Simulation summary

1. SnPt4Te10 [C2/m, #12], under 3 GPa: HSE06+D3(BJ) theoretical VBM–CBM gap 0.00 eV
2. ordered Ba0.25Ca0.75S [Cmmm, #65]: PET-OMat-S (machine-learned potential) (remark: without LO-TO splitting) top zone-centre optical mode 270 1/cm